At the transition-state theory on HSE06-D3(BJ)//r²SCAN+rVV10 level, the reaction O-[C5H10F3Si]* + Ru(EtCp)2 → O-Ru(EtCp)* + [C5H10F3Si]EtCp (Ru(EtCp)2 = bis(ethylcyclopentadienyl)ruthenium) at a full inhibitor layer of (dimethylamino)dimethyl(3,3,3-trifluoropropyl)silane (bound by SiMe2(C2H4CF3)(NMe2) + H* → SiC5H10F3* + C2H7N; 0.7 per nm²) on methylated amorphous SiO2 (a model of SiOCH), with 2.8 Si-CH3 and 1.4 OH per nm² (1.45 nm² cell, gas at 10 Pa) (remark: not checked against measurements; a higher saddle may lie on the way; from a constrained structure, not a true saddle; one patch of a glass that a learned potential made; the slab may have a lower form; with estimated vibrations) shows a log10 of the net rate per site in s⁻¹ at 150 °C, ignoring competing reactions of -39.4, a log10 of the net rate per site in s⁻¹ at 250 °C, ignoring competing reactions of -31.0 and a log10 of the net rate per site in s⁻¹ at 350 °C, ignoring competing reactions of -25.4. According to transition-state theory on optB88-vdW//r²SCAN+rVV10, the reaction Ta(NMe2)5 → Ta(NMe2)4* + NMe2* (Ta(NMe2)5 = pentakis(dimethylamido)tantalum) at a full inhibitor layer of aniline (bound by aniline → C6H6N* + ½ H2; 2.0 per nm²), less one molecule per cell, on clean (110) surface of tungsten (1.48 nm² cell, gas at 10 Pa) (remark: not checked against measurements; a lower path may exist; a product has no bond to the surface, and might desorb; the product can fall back, so it assumes a further step that takes 1 s; with estimated vibrations) has a log10 of the net rate per site in s⁻¹ at 150 °C, ignoring competing reactions of -3.3, a log10 of the net rate per site in s⁻¹ at 250 °C, ignoring competing reactions of -6.2 and a log10 of the net rate per site in s⁻¹ at 350 °C, ignoring competing reactions of -8.1. At the transition-state theory on r²SCAN+rVV10 level, the reaction [C4H9S]* + Ru(C6H6)(chd) → [C4H9S]Ru(C6H6)* + chd (Ru(C6H6)(chd) = (benzene)(1,3-cyclohexadiene)ruthenium) at a full inhibitor layer of butanethiol (bound by BuSH → C4H9S* + ½ H2; 5.6 per nm²), less one molecule per cell, on pristine TiN(100) (1.78 nm² cell, gas at 10 Pa) (remark: not checked against measurements; a higher saddle may lie on the way; from a constrained structure, not a true saddle; the reference layer relaxed to a lower form; with estimated vibrations) shows a log10 of the net rate per site in s⁻¹ at 150 °C, ignoring competing reactions of -42.4, a log10 of the net rate per site in s⁻¹ at 250 °C, ignoring competing reactions of -34.5 and a log10 of the net rate per site in s⁻¹ at 350 °C, ignoring competing reactions of -29.1. At the transition-state theory on ωB97M-V//r²SCAN+rVV10 level, the reaction Hthd → thd* + H* (by O-H scission, opening one of the surface's Si-N bonds; Hthd = 2,2,6,6-tetramethyl-3,5-heptanedione (enol)) on a-Si3N4 with an areal density of 4.3 per nm² for NH2 and 4.3 per nm² for NH (2.33 nm² cell, gas at 10 Pa) (remark: r2SCAN+rVV10 missed its lab check on sticking probabilities; its edge-sharing tetrahedra may be unusually reactive; one patch of a glass that a learned potential made; the product can fall back, so it assumes a further step that takes 1 s; the slab has a lower form; with estimated vibrations) shows a log10 of the net rate per site in s⁻¹ at 150 °C, ignoring competing reactions of -7.1, a log10 of the net rate per site in s⁻¹ at 250 °C, ignoring competing reactions of -8.7, a log10 of the net rate per site in s⁻¹ at 350 °C, ignoring competing reactions of -9.8 and a log10 of the net rate per site in s⁻¹ at 450 °C, ignoring competing reactions of -10.5.